Computed values

AcO(NO3) in Pmmn by r2SCAN → volume 14 A^3/atom